First-principles data

OH⁻ formation from gaseous FSO$_{3}$H by electron-induced ion-pair dissociation, leaving SO$_{2}$F⁺ (parent molecule: fluorosulfonic acid) was studied in r2SCAN-D4//ωB97X-D3(BJ) (remark: not checked against measurements), where its thermochemical threshold at 0 K equals 12.75 eV.

Within ωB97M-V//ωB97X-D3(BJ), the gas-phase dissociative ionization e⁻ + W(NtBu)2(NMe2)2 → W(NtBu)(NMe2)2⁺ + NtBu + 2 e⁻ (remark: not checked against measurements) is found to have a thermochemical threshold at 0 K of 11.04 eV.

the gas-phase dissociative ionization e⁻ + GaBr3(py) → GaBr3⁺ + pyridine + 2 e⁻ (py: pyridine) was studied in r2SCAN-D4//ωB97X-D3(BJ) (remark: not checked against measurements), where its thermochemical threshold at 0 K equals 11.62 eV.

Within PBE0-D3(BJ)//ωB97X-D3(BJ), the gas-phase dissociative electron attachment e⁻ + GaMe(NMe2)2 → GaMe(NMe2)⁻ + NMe2 (remark: not checked against measurements) is found to have a thermochemical threshold at 0 K of 1.86 eV.